DFT results

crystal	space group	case	functional	remark	result
amorphous Si3N4 with surface densities of 4.3 NH2 and 4.3 NH per nm²	-	reaction N-H* + MoOF4 → N-MoOF3* + HF at a full inhibitor layer of acetylacetone (enol) (bound by Hacac + NH2* → C5H7O2* + NH3; 3.4 per nm²), less one molecule per cell,, 1.16 nm² cell	r2SCAN+rVV10	one patch of a glass that a learned potential made; the slab has a lower form	length of the reacting Mo–N bond in the transition-state structure 2.04 Å; length of the reacting N–H bond in the transition-state structure 1.42 Å; length of the reacting Mo–F bond in the transition-state structure 2.33 Å; length of the reacting H–F bond in the transition-state structure 1.05 Å
clean TiN(100)	-	reaction [C2H5O]* + Ru(PhEt)(Et-chd) → [C2H5O]Ru(PhEt)* + Et-chd (Ru(PhEt)(Et-chd) = (1-ethyl-1,4-cyclohexadiene)(ethylbenzene)ruthenium) at a full inhibitor layer of ethanol (bound by EtOH → C2H5O* + ½ H2; 6.7 per nm²), less one molecule per cell,, 1.78 nm² cell, gas at 10 Pa	transition-state theory on r2SCAN+rVV10	not checked against measurements; from a constrained structure, not a true saddle; its electronic state is in doubt; the final products' energy is unknown; with estimated vibrations	log₁₀ of the net reaction rate per surface site (s⁻¹) at 150 °C, side reactions ignored -41.8; log₁₀ of the net reaction rate per surface site (s⁻¹) at 250 °C, side reactions ignored -34.0; log₁₀ of the net reaction rate per surface site (s⁻¹) at 350 °C, side reactions ignored -28.8
a-InGaZnO4 at a low density of 5.24 g/cm³	-	O atom (neighbours Ga at 1.91 Å (which has 4 O), Zn at 1.92 Å (4 O), Ga at 1.94 Å (4 O), Zn at 2.43 Å (4 O); 2.71 Å from the defect) at an O vacancy (charge +2; the missing O was bonded to 2 In and 2 Zn; nearest metals In at 2.0 Å, Zn at 2.2 Å, Zn at 2.3 Å, Ga at 3.4 Å and Ga at 3.8 Å)	r2SCAN ΔSCF	not checked against measurements; a learned potential made the glass; includes a lasting rearrangement of the glass; without the cell's charged background, about 0.2 eV higher per unit of positive charge	O 1s BE shift vs. mean O BE of the defect-free film 0.81 eV
monoclinic ZrO2	P2_1/c	zirconium interstitial, charge +4, atom: Zr with 7 O at 2.08 to 2.22 Å, 3.3 Å from the defect	PBEsol ΔSCF on r2SCAN geometries	such values missed their lab check, which had only other elements	Zr 3d XPS chemical shift relative to the defect-free host 0.79 eV
O adsorbed on Ni/Si-terminated NiSi(111)	-	axes b < a < c, the most weakly bound atom of an adsorbed layer of 10.4 O atoms/nm² (8 per cell), with the others left on the surface, most stable site	rev-vdW-DF2	the layer reconstructs the surface, and other reconstructions may be lower	maximal host-lattice displacement u_max produced jointly by all O atoms in the cell 1.93 Å; O-induced host strain energy (supercell total for all O atoms) 4.84 eV
thiophene adsorbed on W(110), with half a layer of O in threefold hollows (2×1)	-	coverage 0.88 per nm², intact	vdW-DF2	not checked against measurements	binding energy to the surface (negative if bound) -0.54 eV
α-cristobalite SiO2 cut along the (101) plane and hydroxylated to 4.9 Q³ Si–OH groups per nm²	-	etch step (*O)Si(OH)3 + H2O(g) + NH3(g) → *OH + NH3(g) + Si(OH)4(g) (H2O breaking the last Si-O back bond, with NH3 as the proton's relay; once the site has reacted with 2 H2O), 1.63 nm² cell	r2SCAN+rVV10	-	length of the new oxygen–hydrogen bond in the reaction product 0.97 Å
coincidence interface of Al3Sc(111) with Ta-terminated WC-type TaN(0001)	-	matched at 1:4 surface cells, rotated by 0°, TaN strained by -1.6% and -1.6%	PBEsol	not checked against measurements; an idealized interface; its electronic or magnetic state is unsure	work of separation between the interfacial Al3Sc layer and the rest of the Al3Sc 2.88 J/m²
a-Al2O3 (7.2 F/nm²)	-	surface F atom (bonded to Al; accepting an H bond from Br; 0.4 Å above the adsorbate-free surface's top heavy atom) beside intact adsorbed HBr, coverage 0.90 per nm²	HSE06 ΔSCF on r2SCAN+rVV10 geometries	its lab check passed, but had no case like this; one small patch, and a learned potential made the glass; the surface is metastable, as it has a lower form; a bond of the surface opens	F 1s XPS peak position on a binding-energy scale zeroed at the adsorbate-free surface's vacuum level and calibrated with one measured line 691.76 eV
appearance of I⁺ from gaseous YI2(OH) under electron impact (co-products: YI(OH) + 2 e⁻)	-	-	B2GP-PLYP-D3(BJ)//ωB97X-D3(BJ)	not checked against measurements; includes a large, rough spin-orbit shift	0 K thermochemical threshold energy 14.18 eV
gaseous Zn(allyl)2	-	name: bis(allyl)zinc	ωB97X-D3(BJ)	-	shortest Zn–C bond length (central atom to ligand) 1.958 Å; largest Zn–C separation between centre and ligand 3.686 Å; allyl-Zn-allyl angle 134 degrees
HfO2 on SiO2 on Si(110)	-	Si dangling bond (backed by three Si, a centre of the Pb family) near the interface, 0.7 Å into the Si from interface 1, the upper (110) face of Si against SiO2, total charge 0, reaction: Si• + H2 → Si-H + H	LC-ωPBE	one path at one site in one model; an end point may not be fully relaxed; the same calculation in HSE06 missed its lab check	relative energy of the initial state (zero: separated neutral dangling bond and H2 gas molecule) 0.24 eV; transition-state energy, ETS, with the bare neutral dangling bond and H2 in the gas phase as the energy zero 1.15 eV; final-state energy on the reaction path, measured from the unreacted neutral dangling bond and isolated H2 1.03 eV; ΔE(∞), reactants and products each at infinite separation 0.98 eV